Hf2Mn (space group Fd-3m) by r²SCAN → mean on site force constant (Hf) 133 N/m, mean on site force constant (Mn) 117 N/m
rhombohedral KCr3S2O14H6 (space group R-3m, no. 166) by r²SCAN+U → mean on site force constant (K) 49 N/m, mean on site force constant (Cr) 400 N/m, mean on site force constant (H) 272 N/m, mean on site force constant (S) 1218 N/m, mean on site force constant (O) 396 N/m
rhombohedral RhTbSr3O6 (space group R-3c, no. 167) by r²SCAN → mean on site force constant (Sr) 118 N/m, mean on site force constant (Tb) 298 N/m, mean on site force constant (Rh) 484 N/m, mean on site force constant (O) 156 N/m
trigonal TiSrTeO6 (space group P312, no. 149) by r²SCAN → mean on site force constant (Sr) 94 N/m, mean on site force constant (Ti) 360 N/m, mean on site force constant (Te) 746 N/m, mean on site force constant (O) 230 N/m